As measured, In (distorted ccp, I4/mmm) has a density of 7.31 g/cm³. As measured, In (tetragonal, I4/mmm) has a cohesive energy of 2.52 eV per atom. Within r²SCAN, In (Fm-3m) is found to have a density of 7.27 g/cm3, a cohesive energy (E_coh) of 2.40 eV atom⁻¹ and an electronic density of states at the Fermi level N(EF) of 0.437 per eV per atom.

Within r²SCAN, Be26SbSe27 (F-43m) is found to have a density of 4.29 g/cm3, an energy above the convex hull of competing phases of 81 meV/atom, a cohesive energy (E_coh) of 3.97 eV atom⁻¹ and an electronic density of states at the Fermi level N(EF) of 0.12 per eV per atom.